Simulation summary

Formula & Space group & System & Functional & Result \\
\hline
TiTaSi2 & P2/m & - & r²SCAN & electronic density of states near the Fermi level (within about 0.2 eV) 0.694 states/eV per atom; ⟨v_F⟩ 4.657 10⁵ m/s \\
NiCu2Al3 intermetallic & Cmmm & - & PBEsol & electronic density of states near the Fermi level (within about 0.2 eV) 0.205 states/eV per atom; direction-averaged ρλ 12.17 10⁻¹⁶ Ω m² \\
Ti2W3 intermetallic & R-3m & +1% biaxial strain in the (0001) plane & r²SCAN & electronic density of states near the Fermi level (within about 0.2 eV) 1.104 states/eV per atom; energy relative to the unstrained structure 3.166 meV per atom; mean biaxial stress (tension positive) 3.027 GPa \\
ZrSeTe & C2/m & +1.6% uniaxial strain along [100], other dimensions held & BEEF-vdW & electronic density of states near the Fermi level (within about 0.2 eV) 0.140 states/eV per atom \\
Mo3Ti3Ge2Si & P-62m & - & HSE12s & electronic density of states near the Fermi level (within about 0.2 eV) 0.539 states/eV per atom \\
1T-PdSe2 & P-3m1 & - & HSE06 & electronic density of states near the Fermi level (within about 0.2 eV) 0.291 states/eV per atom; ⟨v_F⟩ 5.045 10⁵ m/s \\
Hf3NbRh2 intermetallic & P4/mmm & - & rev-vdW-DF2 & electronic density of states near the Fermi level (within about 0.2 eV) 0.728 states/eV per atom \\
HfAlC2 & P4/mmm & +1.2% uniaxial strain along [001] & MS0 & electronic density of states near the Fermi level (within about 0.2 eV) 0.571 states/eV per atom; ⟨v_F⟩ 4.636 10⁵ m/s; energy relative to the unstrained structure 1.226 meV per atom; applied uniaxial stress (σ > 0 for tension) 3.132 GPa \\
hcp Ti & - & +1.8% shear strain between [0001] and [11-20] & WC & electronic density of states near the Fermi level (within about 0.2 eV) 1.178 states/eV per atom; ⟨v_F⟩ 2.588 10⁵ m/s \\
L12 CrNi3 & Pm-3m & - & MS-PBEl & electronic density of states near the Fermi level (within about 0.2 eV) 0.987 states/eV per atom; ⟨v_F⟩ 2.076 10⁵ m/s; spin polarization near the Fermi level 71.30 %; maximum spin magnetic moment on a single atom 2.588 Bohr magnetons \\
BaSr2Zn & I4/mmm & - & optB86b-vdW & electronic density of states near the Fermi level (within about 0.2 eV) 0.996 states/eV per atom \\
Ca2Li3 intermetallic & P-3m1 & - & r2SCAN+SOC & electronic density of states near the Fermi level (within about 0.2 eV) 0.770 states/eV per atom \\
RuIr2 intermetallic & P-3m1 & - & PBEsol+SOC & electronic density of states near the Fermi level (within about 0.2 eV) 0.914 states/eV per atom \\
rocksalt CdSe & - & - & r²SCAN & electronic density of states near the Fermi level (within about 0.2 eV) 0.174 states/eV per atom; ⟨v_F⟩ 3.139 10⁵ m/s \\
tantalum silicide TaSi & Pnma & -1% uniaxial strain along [001] & r²SCAN & electronic density of states near the Fermi level (within about 0.2 eV) 0.469 states/eV per atom; energy relative to the unstrained structure 1.734 meV per atom; applied uniaxial stress (σ > 0 for tension) -3.711 GPa \\
Pd4Au intermetallic & Immm & +1% biaxial strain in the (010) plane & r²SCAN & electronic density of states near the Fermi level (within about 0.2 eV) 1.704 states/eV per atom; energy relative to the unstrained structure 0.686 meV per atom; mean biaxial stress (tension positive) 0.632 GPa \\
ordered HfSi0.75Ge0.25 & Pmm2 & - & LDA & electronic density of states near the Fermi level (within about 0.2 eV) 0.375 states/eV per atom \\
antiperovskite InLa3O & Pm-3m & +2.25% uniaxial strain along [110], other dimensions held & PBEsol & electronic density of states near the Fermi level (within about 0.2 eV) 0.631 states/eV per atom; energy relative to the unstrained structure 4.822 meV per atom; applied uniaxial stress (σ > 0 for tension) 2.622 GPa \\
ScCu4In intermetallic & F-43m & +2.4% uniaxial strain along [001], other dimensions held & r²SCAN & electronic density of states near the Fermi level (within about 0.2 eV) 0.102 states/eV per atom; energy relative to the unstrained structure 4.946 meV per atom; applied uniaxial stress (σ > 0 for tension) 4.467 GPa \\
titanium selenide TiSe & P-6m2 & on the lattice of TiS & HSE06 & electronic density of states near the Fermi level (within about 0.2 eV) 0.108 states/eV per atom \\
Ir2CuNi intermetallic & I-4m2 & - & PBEsol & electronic density of states near the Fermi level (within about 0.2 eV) 0.922 states/eV per atom; ⟨v_F⟩ 3.123 10⁵ m/s; polycrystalline shear modulus in the Voigt-Reuss-Hill approximation 117.9 GPa; polycrystalline Young's modulus (Hill) 311.8 GPa; C11 378.2 GPa; C12 247.1 GPa \\
strontium nickel silicide SrNiSi & P4/nmm & - & PBEsol & electronic density of states near the Fermi level (within about 0.2 eV) 0.603 states/eV per atom \\
Zr4RuPd & P4/mmm & - & revTPSS & electronic density of states near the Fermi level (within about 0.2 eV) 0.793 states/eV per atom \\
ScLi2Sb & P4/mmm & on the lattice of ScAg2Sb & OFR2 & electronic density of states near the Fermi level (within about 0.2 eV) 0.300 states/eV per atom; ⟨v_F⟩ 4.063 10⁵ m/s \\
ScSe & F-43m & - & MS-PBEl & electronic density of states near the Fermi level (within about 0.2 eV) 0.589 states/eV per atom; ⟨v_F⟩ 4.568 10⁵ m/s; E − E(P63/mmc) 338.2 meV per atom \\
Ti2WIn intermetallic & P4/mmm & - & r²SCAN & electronic density of states near the Fermi level (within about 0.2 eV) 0.591 states/eV per atom; ⟨v_F⟩ 3.603 10⁵ m/s; directionally averaged bare plasma frequency 3.747 eV; in-plane Drude plasma frequency 3.873 eV; intraband plasma energy for polarisation parallel to the c axis 3.481 eV; direction-averaged ρλ 14.91 10⁻¹⁶ Ω m² \\
Sc4IrAu intermetallic & P4/mmm & - & TM & electronic density of states near the Fermi level (within about 0.2 eV) 1.326 states/eV per atom; spin polarization near the Fermi level 23.45 %; maximum spin magnetic moment on a single atom 0.188 Bohr magnetons \\
copper sulfide Cu3S2 & R32 & - & LDA & electronic density of states near the Fermi level (within about 0.2 eV) 0.969 states/eV per atom \\
iridium rhodium silicide Ir5RhSi4 & C2/m & +1.2% biaxial strain in the (001) plane & r2SCAN+SOC & electronic density of states near the Fermi level (within about 0.2 eV) 0.215 states/eV per atom \\
Pt5Cu intermetallic & P-62m & - & WC & electronic density of states near the Fermi level (within about 0.2 eV) 1.577 states/eV per atom \\
ScIr2In & P4/mmm & - & r²SCAN & electronic density of states near the Fermi level (within about 0.2 eV) 0.187 states/eV per atom; ⟨v_F⟩ 5.760 10⁵ m/s; directionally averaged bare plasma frequency 3.319 eV; in-plane Drude plasma frequency 3.001 eV; intraband plasma energy for polarisation parallel to the c axis 3.877 eV; direction-averaged ρλ 28.54 10⁻¹⁶ Ω m² \\
barium platinum antimonide BaPtSb2 & P2/m & on the lattice of BaPtAs2 & MS2 & electronic density of states near the Fermi level (within about 0.2 eV) 0.178 states/eV per atom; ⟨v_F⟩ 6.847 10⁵ m/s \\